amorphous InGaZnO4 of low density (5.24 g/cm³), Ga atom (bonded to 4 O; 3.01 Å from the defect) at interstitial H (charge -1; as H on metal; nearest metals In at 1.8 Å, In at 2.8 Å, Ga at 3.0 Å, Zn at 3.2 Å and In at 3.3 Å)
functional: HSE06 on r2SCAN geometries
remark: such values missed their lab check; a learned potential made the glass; usually not the lowest form at this charge; includes a lasting rearrangement of the glass
quadrupole interaction constant C_Q of the ⁷¹Ga nucleus: -21.9 MHz